Calculated properties

compound, theory, remark, "standard deviation over sites of the reaction energy of filling the O vacancy (from ½N2, charge 0 when empty and -1 when filled, Fermi level at the conduction band minimum) [eV]"
N_O defect in a-In-Zn-O (In/Zn = 2/1), DFT (r2SCAN), "a learned potential made the glass; not checked against measurements, and a related check on crystals missed; the sites that gave a value needn't be typical", 0.60